DFT results

Within DFT (LDA), the (100) surface of VNbO4 (P-421m) (7.0 Å film) is found to have a density of states within about 0.2 eV of the Fermi level of 0.526 states/eV per atom, a spin polarisation near the Fermi level of 83.38 % and a largest spin moment on one atom of 1.217 μB.

PdP2 (100) (C2/c) (8.8 Å thick layer) was studied in DFT-r2SCAN, where its work function equals 5.21 eV.